Simulation summary

BeWO₄ [#216] / DFT (PBEsol) / density 3.57 g cm⁻³
PbCdO3 [R3c] / r²SCAN+rVV10 / density 8.97 g cm⁻³ / cohesive energy 3.76 eV/atom / electronic density of states at the Fermi level N(EF) 0.007 per eV per atom
DyPtP [P-6m2] / DFT (r2SCAN) / formation energy -1.53 eV/atom
ThPt(010) slab [#63] / r²SCAN+rVV10 / work function φ 2.86 eV
SrMg₂Bi₂ [#164], H at an interstitial site / the study of a defect (r²SCAN, against HSE06's band edges) / defect formation energy for a midgap Fermi level, minimized over the allowed atomic chemical potentials 1.44 eV
DyGa₃Te₄ [#10] / DFT (r2SCAN) / atomic volume 32.1 Å3/atom
ATO-type SiO2 at 335 K and 8 bar, 20% Xe in Kr / VASP (PBE-D3) / adsorption selectivity 17.2
RbKSiF₆ [#216] / r²SCAN+U, at the ground state's structure / estimated E_CBM − E_5d for Eu²⁺ 0.96 eV
LiPtAl₂(110) slab [#225] / DFT (r2SCAN) / surface energy per unit area 1.28 J/m²
MoS2, doped with 10^19.4 cm⁻³ Nb, grown at 1100 °C with anion share 0.7 / VASP (PBEsol) / log10 of the hole concentration in cm⁻³ 18.90 / acceptor transition level relative to the VBM 0.0980 eV / common logarithm of the solubility per cubic centimeter 20.90 / supersaturation of the dopant -0.927 eV
CsIrSn₄ [#140] / DFT (PBE) / density 6.73 g cm⁻³ / E_hull (compound itself excluded from the hull) 19 meV atom⁻¹ / cohesive energy 3.70 eV/atom / electronic density of states at the Fermi level N(EF) 0.19 per eV per atom
WS2 with 30% MoS2, doped with 10^20.7 cm⁻³ Ta, grown at 1100 °C with anion share 0.75 and 10^−2 bar of hydrogen, annealed at 500 °C / HSE06 with charged-cell correction (remark: hydrogen from H2 or its compound with the anion, whichever gives it the lower chemical potential) / acceptor transition level relative to the VBM 0.185 eV
HfO2: polar orthorhombic HfO2 with 2 Si and 2 H added, and 2 Hf removed, structure 1960ed / our DFT code (PBEsol) / ΔE vs. initial structure -2.23 eV
ZnTe with 32% MgTe, doped with 10^18 cm⁻³ P, grown at 500 °C with anion share 0.6 and 10^−1 bar of hydrogen, annealed at 450 °C / VASP (PBEsol with hybrid band edges) / log10 of the hole concentration in cm⁻³ 17.12 / supersaturation of the dopant 0.414 eV
δ′-LiAl₃ / r²SCAN+rVV10 / atomic volume 15.9 Å3/atom
CuNF [#164] / r²SCAN+D4 / atomic volume 12.6 Å3/atom